{"formula": "α-cristobalite SiO2(101) with 4.9 single silanols per nm²", "case": "band of the O-H stretch of hydrogen-bonded OH bonded to Hf and Si (one mode per cell) at the reacting site before the step O-HfCl3* + MeOH → O-HfCl2(OMe)* + HCl (earlier: HfCl4 binds at O-H and loses Cl as HCl), 1.6 nm² cell", "xc": "GGA-PBEsol", "remark": "such values missed their lab check in r2SCAN+rVV10", "ν̃_harm [1/cm]": 3267}